Zr3Nb3SnSb (zirconium niobium tin antimonide) (R3) by PET-OMat-S (machine-learned potential) -> E_f -0.27 eV atom⁻¹
Ca2VTaO6 (P21/m) by PBE+U -> E_f -3.28 eV atom⁻¹